With PBE0@PBE, we obtain for theta-alumina (uniaxial strain ∥ [010]: +3%) a calculated direct gap E_g,dir of 7.043 eV. In experiments on unstrained Al2O3 (hR10, R-3c), the band gap is 8.7 eV (ceramic, >99% purity). With PET-OMat-S (machine-learned potential), we obtain for orthorhombic Cd2Hg2SSeTe2 (space group #25) a Hill shear modulus of 13.52 GPa, an aggregate Young's modulus Y (VRH) of 36.36 GPa, a polycrystalline Poisson's ratio ν (Hill average) of 0.345, a longitudinal acoustic velocity (polycrystalline average) of 2.998 km s⁻¹, a transverse acoustic velocity v_T in polycrystalline form of 1.458 km s⁻¹ and a Θ_D (elastic) of 153.0 K.